compound & symmetry & case & method & remark & result & experimental value \\
\hline
Lu3Pd4 & R-3 & Cu substituting for Pd (site 2 of 3), 1 in 16 & DFT (PBEsol) & - & density of states within about 0.4 eV of the Fermi energy 0.493 states/eV per atom & - \\
tetragonal ZrTi$_{4}$Fe$_{5}$ & No. 123 & neutral vacancy on the Zr sublattice (VZr), 40-atom simulation cell & HSE06 hybrid DFT & - & density of states within about 0.4 eV of the Fermi energy 0.211 states/eV per atom & - \\
La2CoCuC & P4/mmm & - & DFT-LDA & - & density of states within about 0.4 eV of the Fermi energy 0.616 states/eV per atom & - \\
C40 TiSi2 & P6222 & (11-20) surface, 3.9 Å film & HSE06 hybrid DFT & - & theoretical bandgap energy 0.00 eV & bulk TiSi2 (face-centred orthorhombic, Fddd): band gap = 0 eV (a metal, no gap) \\
LaPd4In2 & I4/mmm & (101) surface, 8.7 Å film & HSE06 hybrid DFT & - & workfunction 4.33 eV & - \\
monoclinic RuNi$_{4}$Al$_{5}$ & No. 12 & (100) face, 11.8-Å-thick slab & HSE12s & - & theoretical bandgap energy 0.00 eV & - \\
tetragonal SrPd$_{2}$P$_{4}$ & No. 139 & (100) face, 13.8-Å-thick slab & HSE06 hybrid DFT & doubtful: it includes the strain energy of another functional's geometry & surface energy γ 0.48 J m⁻² & - \\
β-LiPb & Pm-3m & Ni substituting for Li, 6.25% Ni & DFT (PBEsol) & - & cell parameter a 3.496 Å; average distance from the impurity site to the 8 nearest atoms 2.910 Å; relative change in volume per atom -1.460 % & - \\
trigonal MnSeTe & No. 156 & free-standing 2D crystal, 3-layer stack & DFT-LDA & doubtful & magnetocrystalline anisotropy energy (positive for an easy axis) 0.094 meV atom⁻¹ & - \\
MgNiSi & Pnma & (110) surface, 10.1 Å film & HSEsol & - & theoretical bandgap energy 0.00 eV & - \\
trigonal Sc$_{3}$In$_{2}$AlN$_{6}$ & No. 164 & C at the N position (CN) (site 3 of 3), on 1 of 18 sublattice sites & DFT (PBEsol) & - & theoretical largest spacing between adjacent energy levels near the Fermi level 1.184 eV; theoretical electronic gap between occupied and empty levels 0.000 eV & - \\
orthorhombic BSe & No. 42 & free-standing 2D crystal, 3-layer stack & PET-MAD-S 1.6+D3(BJ) (machine-learned potential) & - & cleavage energy E$_{cl}$ 0.34 J m⁻² & - \\
orthorhombic Sc$_{4}$MnCu$_{3}$ & No. 47 & - & DFT (PBEsol) & - & theoretical bandgap energy 0.00 eV & - \\
tetragonal YPt$_{5}$Al$_{2}$ & No. 139 & - & MACE-MPA-0 (machine-learned potential) & - & VRH shear modulus G 68.85 GPa; Young's modulus (Voigt–Reuss–Hill average) 183.6 GPa; elastic stiffness constant C$_{11}$ 267.5 GPa; elastic stiffness constant C$_{12}$ 138.7 GPa; elastic stiffness constant C$_{13}$ 146.8 GPa; elastic stiffness constant C$_{33}$ 249.1 GPa & - \\
tetragonal TaWMo$_{5}$ & No. 107 & Hf at the Mo position (HfMo) (site 1 of 5), on 1 of 25 sublattice sites & r2SCAN meta-GGA & - & density of states within about 0.4 eV of the Fermi energy 0.477 states/eV per atom & - \\
InSnBi & P3m1 & (11-20) surface, 3.4 Å film & HSE06 hybrid DFT & - & theoretical bandgap energy 0.00 eV & - \\